First-principles data

- RbPbSnTe2Cl in Pmn21: HSE06, with faces that a learned potential relaxed and DFT didn't formation energy of a 5 nm nanoparticle from MLIP-relaxed slabs (no DFT relaxation) -0.826 eV atom⁻¹